First-principles data

formula & space group & system & functional & result \\
\hline
SrNi2Ga2 & P4/nmm & - & MACE-MPA-0 (machine-learned potential) & modulus of rigidity (Hill average) 24.02 GPa; isotropic Young's modulus in the Voigt–Reuss–Hill (VRH) scheme 64.27 GPa; relative total energy (I4/mmm phase taken as zero) 8.13 meV/atom; VRH Poisson's ratio 0.338; polycrystalline P-wave velocity 3.973 km/s; S-wave velocity of the polycrystalline material 1.964 km/s \\
Zn₅Hg₂S₇ & I4̄m2 & (001)-plane biaxial strain: -3% & PBEsol+D3(BJ) & calculated Eg (direct) 0.910 eV \\
Sn3PbO8 & Pm & +2% biaxial strain in the (001) plane & r2SCAN & εzz (z normal to the (001) plane) -2.512 % \\
MgMoN2 & P63/mmc & -1.5% biaxial strain in the (0001) plane & optB88-vdW & me* 0.70 m_e \\